lanthanum iridium gallium silicide LaIr<sub>2</sub>GaSi (P4/nmm, no. 129) by r2SCAN => plasma energy 4.06 eV, rms electron group velocity at E<sub>F</sub> 4.23 ×10⁵ m/s, interconnect figure of merit ρλ 13.6 ×10⁻¹⁶ Ω m², minimum unscreened plasma frequency 3.30 eV, ħω_p (max) 4.38 eV, product of resistivity and electron mean free path along the most favourable axis 11.9 ×10⁻¹⁶ Ω m²
intermetallic YbPt<sub>4</sub>Hg (F-43m, no. 216) by r2SCAN => plasma energy 4.23 eV, rms electron group velocity at E<sub>F</sub> 2.93 ×10⁵ m/s, interconnect figure of merit ρλ 12.4 ×10⁻¹⁶ Ω m², current spin polarisation P 37 %
intermetallic YMg<sub>2</sub>Pd<sub>4</sub>In (R-3m, no. 166) by r2SCAN => plasma energy 5.57 eV, rms electron group velocity at E<sub>F</sub> 7.53 ×10⁵ m/s, interconnect figure of merit ρλ 12.2 ×10⁻¹⁶ Ω m², minimum unscreened plasma frequency 5.06 eV, ħω_p (max) 5.81 eV, product of resistivity and electron mean free path along the most favourable axis 11.5 ×10⁻¹⁶ Ω m²
intermetallic SrMgGa<sub>2</sub>Al (I-4m2, no. 119) by r2SCAN => plasma energy 4.39 eV, rms electron group velocity at E<sub>F</sub> 8.30 ×10⁵ m/s, interconnect figure of merit ρλ 21.9 ×10⁻¹⁶ Ω m², minimum unscreened plasma frequency 3.22 eV, ħω_p (max) 4.87 eV, product of resistivity and electron mean free path along the most favourable axis 18.2 ×10⁻¹⁶ Ω m²
MgPtZn (P-62m) by r2SCAN => plasma energy 6.19 eV, rms electron group velocity at E<sub>F</sub> 9.37 ×10⁵ m/s, interconnect figure of merit ρλ 12.6 ×10⁻¹⁶ Ω m², minimum unscreened plasma frequency 5.90 eV, ħω_p (max) 6.33 eV, product of resistivity and electron mean free path along the most favourable axis 12.3 ×10⁻¹⁶ Ω m²
Y3As2S (Immm) by r2SCAN => plasma energy 4.25 eV, rms electron group velocity at E<sub>F</sub> 8.17 ×10⁵ m/s, interconnect figure of merit ρλ 22.6 ×10⁻¹⁶ Ω m², minimum unscreened plasma frequency 3.96 eV, ħω_p (max) 4.45 eV, product of resistivity and electron mean free path along the most favourable axis 20.9 ×10⁻¹⁶ Ω m²
Ba2Au4AlGe3 (P-4m2) by r2SCAN => plasma energy 4.60 eV, rms electron group velocity at E<sub>F</sub> 6.67 ×10⁵ m/s, interconnect figure of merit ρλ 15.9 ×10⁻¹⁶ Ω m², minimum unscreened plasma frequency 3.60 eV, ħω_p (max) 5.02 eV, product of resistivity and electron mean free path along the most favourable axis 13.5 ×10⁻¹⁶ Ω m²
Y<sub>2</sub>Fe<sub>2</sub>Rh<sub>2</sub>IrB<sub>4</sub> (Fmmm, no. 69) by r2SCAN => plasma energy 2.46 eV, rms electron group velocity at E<sub>F</sub> 2.82 ×10⁵ m/s, interconnect figure of merit ρλ 26.2 ×10⁻¹⁶ Ω m², minimum unscreened plasma frequency 2.09 eV, ħω_p (max) 3.01 eV, product of resistivity and electron mean free path along the most favourable axis 16.9 ×10⁻¹⁶ Ω m²